Crystal	Space group	Case	Functional	Shortest Ga–P bond length, q = 0 [Å]	Ga dopant offset from the lattice site at q = 0 [Å]
InAlP2	P-4m2	Ga on In's site	DD-RSH-CAM	2.40	0.00